First-principles data

crystal, symmetry, system, method, IP [eV]
ordered GeTe₀.₂Se₀.₈, "C2/m, monoclinic", "(312̄) surface, Ge₅TeSe₄-terminated, with Ge₅TeSe₄ beneath, from the bulk band edges", hybrid DFT (HSE06), 4.0
Ge(TeO₃)₂, "P2₁/c, monoclinic", "(011) surface, O-terminated, with Te and O beneath, from the bulk band edges", DFT (r2SCAN), 7.0
Mg₂TaN₃, "C2/m, monoclinic", "(111) surface, MgTaN₂-terminated, with N beneath, from the bulk band edges", hybrid DFT (HSE06), 4.7
SrGeOSe2, P212121, "(001) surface, ending in Se over Sr, from the bulk band edges", DFT (r2SCAN), 5.6
Tl₃SbS₄, "P1̄, triclinic", "(11̄0) surface, Tl-terminated, with Tl and S beneath, from the bulk band edges", r2SCAN+rVV10, 5.1
WMoSe4, P-3m1, "(0001) surface, ending in Se over Mo, Se, Se and W, from the bulk band edges", hybrid DFT (HSE06), 5.3
Ca4Ta2O9, P21/c, "(10-3) surface, ending in Ca2Ta2O5 over O, from the bulk band edges", hybrid DFT (HSE06), 7.2
W11MoO36, Pmmm, "(001) surface, ending in half a plane of O over MoO, from the bulk band edges", DFT (r2SCAN), 8.1